Task: estimate the HSE06 hybrid DFT result for CaMg2P2 (space group P-3m1).
Answer: computed lowest direct bandgap 3.20 eV